First-principles data

interstitial O in amorphous InGaZnO4 (cooled at 270 K/ps), at a site where it rests at charge 0 as a peroxide ion, with O bonded to Ga at 1.95 Å, Zn at 2.02 Å, and O bonded to Zn at 1.95 Å, In at 2.15 Å
functional: HSE06 hybrid DFT
remark: a learned potential made the glass; not checked against measurements, and a related check on crystals missed; a single hole may be bound too weakly; one site in one model
(0/-) CTL below the CBM: 0.62 eV
(-/2-) CTL below the CBM: 1.36 eV
(0/-) CTL above the VBM: 1.91 eV
(-/2-) CTL above the VBM: 1.16 eV